single Mo atom adsorbed on Ag(111) at a biaxial strain of −3% by r²SCAN+rVV10 => closest Ag separation at the diffusion saddle point (lowest-barrier hop) 2.77 angstrom, zTS − z_top(clean) for the lowest-barrier hop 2.25 angstrom, q_Bader at the saddle point of the easiest hop 0.38 e, magnitude of the Hirshfeld atomic spin population N↑ − N↓ of the adatom at the easiest hop's saddle point 4.67 μB